Task: estimate the r2SCAN meta-GGA result for Ti$_2$Co$_3$Sn intermetallic (P$\bar{3}$m1, no. 164).
Answer: formation energy from the elements -0.39 eV per atom

Q: What does r2SCAN+U give for the radium iron oxide Ra$_2$Fe$_2$O$_5$ (P4/mmm, no. 123)?
A: The formation energy from the elements is -2.20 eV per atom.